We ran r2SCAN on Ge3 Mn2 Ru1 Sc3 in Amm2 and found that its volume is 17.0 Å³ per atom.
When RbAg2Zn2Br7 in R32 is calculated with r2SCAN+rVV10, the volume is 41.6 Å³ per atom.
We ran r2SCAN on CuZn4(TeO3)4Cl2 in P-1 and found that its volume is 16.3 Å³ per atom.
We ran r2SCAN+U on F6 In1 Mo1 Tl2 in Pmmn and found that its volume is 20.5 Å³ per atom.
We ran r2SCAN on Co1 Sb2 Ti6 in P-62m and found that its volume is 17.4 Å³ per atom.
When Rh2 Zn5 in Pbam is calculated with r2SCAN, the volume is 14.5 Å³ per atom.
When Ag1 Br6 Li1 Mn2 in R3 is calculated with r2SCAN+U+rVV10, the volume is 25.0 Å³ per atom.
We ran r2SCAN+rVV10 on C11H12N2S in P-1 and found that its volume is 9.1 Å³ per atom.
We ran r2SCAN on Al2 Au3 Sr1 in Cmcm and found that its volume is 21.0 Å³ per atom.
We ran r2SCAN on As1 Bi1 Pd2 in P21/c and found that its volume is 19.8 Å³ per atom.
We ran r2SCAN on C1 Pt1 Ta2 in R-3m and found that its volume is 14.2 Å³ per atom.
When Ge1 Pd2 Pt1 in P4/mmm is calculated with r2SCAN, the volume is 14.9 Å³ per atom.
We ran r2SCAN on ScMgCu4 in F-43m and found that its volume is 14.3 Å³ per atom.
When ordered Ba1.5Ca0.5CoO4 in P-3m1 is calculated with r2SCAN+U, the volume is 16.2 Å³ per atom.
When Ga4 La1 Rh1 Ru2 in R-3m is calculated with r2SCAN, the volume is 17.3 Å³ per atom.
We ran r2SCAN on Ni1 Te4 V2 in C2/m and found that its volume is 23.2 Å³ per atom.